Simulation summary

[r2SCAN+rVV10] Ge2Ga2Te5 [P-3m1]: ΔE_f = -0.13 eV atom⁻¹
[LAK] rhenium ditelluride [P-3m1] (remark: doubtful: it includes the strain energy of another functional's geometry): ΔE_f = 0.19 eV atom⁻¹
[DFT-PBEsol] orthorhombic perovskite barium plumbate, starting space group Imma: ΔE_f = -1.79 eV atom⁻¹
[LAK] IrPtSi [F-43m] (remark: doubtful: it includes the strain energy of another functional's geometry): ΔE_f = -0.75 eV atom⁻¹
[PBE+U] Sn9CrO20 [C2/m]: ΔE_f = -2.08 eV atom⁻¹
[DFT-PBEsol] CdSi4 [Fmmm]: ΔE_f = 0.29 eV atom⁻¹
[MS2] GeSi2O6 [C2]: ΔE_f = -2.48 eV atom⁻¹
[DFT-PBE] NbSi3C2Ge2 [Cmm2]: ΔE_f = 0.28 eV atom⁻¹
[optB88-vdW] ZrSnS2Se2 [P3m1]: ΔE_f = -0.99 eV atom⁻¹
[DFT-r2SCAN] InBAsSb [Pm]: ΔE_f = 0.22 eV atom⁻¹
[r2SCAN+rVV10] CuC6 [P6/mmm]: ΔE_f = 0.39 eV atom⁻¹
[PBE+D3(BJ)] MgZnSi2O6 [R3] (remark: doubtful: it includes the strain energy of another functional's geometry): ΔE_f = -2.49 eV atom⁻¹